## C2H12Fe2N2O10P2 in P21/c
r²SCAN+U+rVV10 results
elastic shear modulus: 26.7 GPa
E: 69.7 GPa
transverse contraction ratio: 0.30
density: 2.62 g/cm³
bulk modulus: 57.2 GPa
Ranganathan–Ostoja-Starzewski anisotropy index: 0.87

## Pt4GaBi5 in C2/m
r²SCAN results
450 nm reflectance: 56 %
550 nm reflectance: 60 %
633 nm reflectance: 61 %
650 nm reflectance: 62 %

## Cu2TiSn in Pmmn
r²SCAN results
imaginary part of the interband dielectric function at 0.5 eV: 52
imaginary part of the interband dielectric function at 0.75 eV: 36
imaginary part of the interband dielectric function at 1 eV: 35
imaginary part of the interband dielectric function at 1.25 eV: 23
imaginary part of the interband dielectric function at 1.5 eV: 20
imaginary part of the interband dielectric function at 2 eV: 15

## Ti2Ni9Si in P4/mmm
r²SCAN results
mean atoms-in-molecules (AIM) charge on Ti: 1.46 e
mean atoms-in-molecules (AIM) charge on Ni: -0.37 e
mean atoms-in-molecules (AIM) charge on Si: 0.41 e

## YZn2Si2 in I4/mmm
r²SCAN results
imaginary part of the interband dielectric function at 3 eV: 14
imaginary part of the interband dielectric function at 5 eV: 9.5

## Hf2GeSb in R3m
r²SCAN results
Hf 5d contribution to N(EF) in states per eV per Hf atom: 0.81
Ge 4s contribution to N(EF) in states per eV per Ge atom: 0.004
Ge 4p contribution to N(EF) in states per eV per Ge atom: 0.11
Sb 5s contribution to N(EF) in states per eV per Sb atom: 0.008
Sb 5p contribution to N(EF) in states per eV per Sb atom: 0.13

## C12H28N6NiS2 in P-1
r²SCAN+rVV10 results
formation energy from the elements: -0.1 eV per atom

## Co5Rh in C2/m
r²SCAN results
mean Bader atomic volume of cobalt: 10.9 Å3
mean Bader atomic volume of rhodium: 15.3 Å3